Crystal	System	Method	Remark	E$_{t}$ − E$_{v}$ (0/-1), a-In$_{2}$O$_{3}$ [eV]	Energy from the 0/-1 transition level up to the amorphous In$_{2}$O$_{3}$ CBM [eV]	E$_{t}$ − E$_{v}$ (0/-1), a-HfO$_{2}$ [eV]	Energy from the 0/-1 transition level up to the amorphous HfO$_{2}$ CBM [eV]
O interstitial near the amorphous HfO$_{2}$/amorphous In$_{2}$O$_{3}$ interface	2.4 Å into the amorphous HfO2 from interface 1, bonded to 1 Hf + 2 O at charge +2, bonded to 2 Hf + 2 In at charge -2	DFT-HSE06	one site in one model; one charge is only metastable; the defect moves or rebonds away from this site; this method missed its lab check	2.05	-0.01	2.34	3.21